Compound & Space group & Case & Method & Remark & Result \\
\hline
BaIr$_{4}$S$_{8}$ & C2/m, No. 12 & mobile holes (h⁺) & r2SCAN+SOC & The undoped crystal's own electrons and holes change the coefficient by 10 μV/K or more up to 10¹⁹ per cm³ at 900 K, and the second set's often at heavier doping and lower temperature too. Those values hang on the gap, and on giving electrons and holes the same relaxation time. r2SCAN usually makes a gap too narrow. HSE06 gives these bands a gap of 1.61 eV & thermopower at 600 K for a doping level of 1e+18 cm⁻³ 742 μV/K; thermopower at 600 K for a doping level of 1e+19 cm⁻³ 545 μV/K; thermopower at 600 K for a doping level of 1e+20 cm⁻³ 348 μV/K; thermopower at 600 K for a doping level of 1e+21 cm⁻³ 156 μV/K \\
half-Heusler ScRhTe & - & mobile holes (h⁺) & HSE06+SOC & - & thermopower at 600 K for a doping level of 1e+18 cm⁻³ 498 μV/K; thermopower at 600 K for a doping level of 1e+19 cm⁻³ 304 μV/K; thermopower at 600 K for a doping level of 1e+20 cm⁻³ 140 μV/K; thermopower at 600 K for a doping level of 1e+21 cm⁻³ 56 μV/K \\
AgMg$_{2}$GaS$_{4}$ & I$\bar{4}$2m, No. 121 & n-type carriers & r2SCAN+SOC & - & thermopower at 600 K for a doping level of 1e+18 cm⁻³ -405 μV/K; thermopower at 600 K for a doping level of 1e+19 cm⁻³ -215 μV/K; thermopower at 600 K for a doping level of 1e+20 cm⁻³ -72 μV/K \\
LiYGa$_{4}$ & P$\bar{6}$m2, No. 187 & n-type carriers & r2SCAN+SOC & The undoped crystal's own electrons and holes change the coefficient by 10 μV/K or more up to 10²⁰ per cm³ at 300 K, up to 10²¹ at 600 K and up to 10²¹ at 900 K, and the second set's often at heavier doping and lower temperature too. Those values hang on the overlap, and on giving electrons and holes the same relaxation time. r2SCAN can close a real gap. HSE06 gives these bands no gap & thermopower at 600 K for a doping level of 1e+18 cm⁻³ -26 μV/K; thermopower at 600 K for a doping level of 1e+19 cm⁻³ -27 μV/K; thermopower at 600 K for a doping level of 1e+20 cm⁻³ -31 μV/K; thermopower at 600 K for a doping level of 1e+21 cm⁻³ -55 μV/K \\
gamma-ZrNiH$_{3}$ & - & mobile holes (h⁺) & r2SCAN+SOC & The undoped crystal's own electrons and holes change the coefficient by 10 μV/K or more up to 10²¹ per cm³ at 300 K, up to 10²¹ at 600 K and up to 10²¹ at 900 K, and the second set's often at heavier doping and lower temperature too. Those values hang on the overlap, and on giving electrons and holes the same relaxation time. r2SCAN can close a real gap & thermopower at 600 K for a doping level of 1e+18 cm⁻³ 2 μV/K; thermopower at 600 K for a doping level of 1e+19 cm⁻³ 2 μV/K; thermopower at 600 K for a doping level of 1e+20 cm⁻³ 2 μV/K; thermopower at 600 K for a doping level of 1e+21 cm⁻³ 3 μV/K \\
ordered Hf$_{0.5}$Zr$_{0.5}$GeO$_{4}$ & I$\bar{4}$m2, No. 119 & n-type carriers & HSE06+SOC & - & thermopower at 600 K for a doping level of 1e+18 cm⁻³ -508 μV/K; thermopower at 600 K for a doping level of 1e+19 cm⁻³ -312 μV/K; thermopower at 600 K for a doping level of 1e+20 cm⁻³ -139 μV/K; thermopower at 600 K for a doping level of 1e+21 cm⁻³ -72 μV/K \\
Ag$_{2}$HgSnTeSe$_{3}$ & Cm, No. 8 & n-type carriers & r2SCAN+SOC & The undoped crystal's own electrons and holes change the coefficient by 10 μV/K or more up to 10¹⁸ per cm³ at 300 K, up to 10¹⁹ at 600 K and up to 10¹⁹ at 900 K, and the second set's often at heavier doping and lower temperature too. Those values hang on the gap, and on giving electrons and holes the same relaxation time. r2SCAN can close a real gap. HSE06 gives these bands a gap of 0.23 eV & thermopower at 600 K for a doping level of 1e+18 cm⁻³ -42 μV/K; thermopower at 600 K for a doping level of 1e+19 cm⁻³ -81 μV/K; thermopower at 600 K for a doping level of 1e+20 cm⁻³ -82 μV/K \\
Sr$_{3}$In(BO$_{3}$)$_{3}$ & R$\bar{3}$, No. 148 & mobile holes (h⁺) & HSE06+SOC & The holes are so heavy that they may hop rather than move in bands, which the calculation assumes & thermopower at 600 K for a doping level of 1e+18 cm⁻³ 846 μV/K; thermopower at 600 K for a doping level of 1e+19 cm⁻³ 647 μV/K; thermopower at 600 K for a doping level of 1e+20 cm⁻³ 449 μV/K; thermopower at 600 K for a doping level of 1e+21 cm⁻³ 247 μV/K \\